First-principles data

When an O atom (neighbours Ga at 1.87 Å (which has 4 O), Ga at 1.89 Å (3 O), Ga at 1.92 Å (5 O); 3.05 Å from the defect) at an O vacancy with one H 2.5 Å away (charge 0; as H on metal; the missing O was bonded to 1 In and 3 Ga; the metals nearest to the vacant site are Ga at 1.8 Å, Ga at 2.0 Å, Ga at 2.3 Å, In at 2.6 Å and Ga at 3.2 Å) in non-crystalline In-Ga oxide of metal composition In:Ga = 1:2 is calculated with r²SCAN (remark: not checked against measurements; a learned potential made the glass; this form is never the stable one in HSE06), the ¹⁷O isotropic hfcc is -41.8 MHz, the smallest-magnitude principal value of the ¹⁷O hyperfine tensor is -33.3 MHz, the intermediate-magnitude principal value of the ¹⁷O hyperfine tensor is -33.6 MHz and the principal ¹⁷O hyperfine coupling constant of largest magnitude is -58.6 MHz. When an O atom (neighbours Ga at 1.85 Å (which has 4 O), Zn at 1.98 Å (4 O), Zn at 2.00 Å (3 O), Zn at 2.27 Å (5 O); 5.92 Å from the defect) at an O vacancy holding one H (charge 0; as H on metal; the missing O was bonded to 2 Ga and 1 Zn; nearest metals Ga at 1.9 Å, Ga at 2.0 Å, Zn at 3.4 Å, Ga at 3.7 Å and Ga at 3.7 Å) in amorphous Ga-Zn oxide (Ga:Zn = 1:1) is calculated with r²SCAN (remark: not checked against measurements; a learned potential made the glass; this form is never the stable one in HSE06), the ¹⁷O isotropic hfcc is -50.6 MHz, the smallest-magnitude principal value of the ¹⁷O hyperfine tensor is -42.4 MHz, the intermediate-magnitude principal value of the ¹⁷O hyperfine tensor is -42.4 MHz and the principal ¹⁷O hyperfine coupling constant of largest magnitude is -67.0 MHz. We ran HSE06 on r2SCAN geometries on an O atom (neighbours Ga at 1.94 Å (which has 5 O), Zn at 2.02 Å (4 O), Ga at 2.03 Å (4 O), In at 2.31 Å (4 O); 1.83 Å from the defect) at an O vacancy with one H 3.8 Å away (charge 0; as H on metal; the missing O was bonded to 1 In and 2 Ga; the metals nearest to the vacant site are In at 1.5 Å, Ga at 1.8 Å, Zn at 2.3 Å, Ga at 2.8 Å and Zn at 3.7 Å) in amorphous 1:2:1 indium-gallium-zinc oxide (remark: not checked against measurements; a learned potential made the glass; this form is never the stable one in HSE06) and found that its ¹⁷O isotropic hfcc is -41.9 MHz, its smallest-magnitude principal value of the ¹⁷O hyperfine tensor is -28.1 MHz, its intermediate-magnitude principal value of the ¹⁷O hyperfine tensor is -28.3 MHz and its principal ¹⁷O hyperfine coupling constant of largest magnitude is -69.4 MHz. We ran HSE06 on r2SCAN geometries on an O atom (neighbours Ga at 1.85 Å (which has 4 O), In at 2.09 Å (4 O), Zn at 2.10 Å (4 O), In at 2.28 Å (6 O); 3.11 Å from the defect) at an O vacancy holding one H (charge 0; as H on metal; the missing O was bonded to 3 In; nearest metals In at 1.8 Å, In at 2.0 Å, In at 2.2 Å, Zn at 3.1 Å and Zn at 3.3 Å) in amorphous InGaZnO4 with a low mass density of 4.75 g cm⁻³ (remark: not checked against measurements; a learned potential made the glass; it may ionize in a larger cell; this form is never the stable one in HSE06) and found that its ¹⁷O isotropic hfcc is -59.8 MHz, its smallest-magnitude principal value of the ¹⁷O hyperfine tensor is -50.4 MHz, its intermediate-magnitude principal value of the ¹⁷O hyperfine tensor is -50.6 MHz and its principal ¹⁷O hyperfine coupling constant of largest magnitude is -78.3 MHz. When an O atom (neighbours In at 2.13 Å (which has 4 O), In at 2.14 Å (5 O), In at 2.19 Å (6 O), In at 2.23 Å (6 O); 3.53 Å from the defect) at an O vacancy holding one H (charge 0; as H on metal; the missing O was bonded to 2 In and 1 Zn; nearest metals In at 2.1 Å, In at 2.2 Å, Zn at 2.8 Å, In at 3.5 Å and Zn at 3.7 Å) in non-crystalline In-Zn oxide of metal composition In:Zn = 2:1 is calculated with LAK on r2SCAN geometries (remark: not checked against measurements; a learned potential made the glass; it may ionize in a larger cell; this form is never the stable one in HSE06), the ¹⁷O isotropic hfcc is -55.0 MHz, the smallest-magnitude principal value of the ¹⁷O hyperfine tensor is -44.5 MHz, the intermediate-magnitude principal value of the ¹⁷O hyperfine tensor is -44.9 MHz and the principal ¹⁷O hyperfine coupling constant of largest magnitude is -75.6 MHz. When an O atom (neighbours Zn at 2.01 Å (which has 5 O), In at 2.15 Å (6 O), In at 2.22 Å (4 O), In at 2.28 Å (6 O); 3.53 Å from the defect) at an O vacancy holding one H (charge 0; as H on metal; the missing O was bonded to 1 In, 1 Ga and 1 Zn; nearest metals Ga at 1.9 Å, Zn at 2.0 Å, In at 2.1 Å, In at 3.2 Å and In at 3.2 Å) in amorphous 2:3:1 indium-gallium-zinc oxide is calculated with LAK on r2SCAN geometries (remark: not checked against measurements; a learned potential made the glass; it may ionize in a larger cell; this form is never the stable one in HSE06), the ¹⁷O isotropic hfcc is -103 MHz, the smallest-magnitude principal value of the ¹⁷O hyperfine tensor is -92.0 MHz, the intermediate-magnitude principal value of the ¹⁷O hyperfine tensor is -92.0 MHz and the principal ¹⁷O hyperfine coupling constant of largest magnitude is -123 MHz.